compound	system	theory	a_iso(¹⁴N) [MHz]	¹⁴N anisotropic hyperfine constant b (A∥ = a + 2b) [MHz]	¹⁴N nuclear quadrupole coupling constant [MHz]	nuclear quadrupole coupling asymmetry η	site spin magnetisation (Voronoi-cell integration) [electrons]	l = 0 projected spin population in the atom's PAW sphere [electrons]
w-AlN	Hf-on-Al substitution adjacent to a Ti-on-Al substitution, charge +1, spin 1/2, about Cs symmetry, nucleus: N with 3 Al at 1.88 to 1.93 Å, 1 Ti at 2.04 Å and 1 Hf at 2.90 Å, 2.04 Å from the atom with the most spin	HSE	-2.44	1.90	-0.70	0.17	0.040	-0.001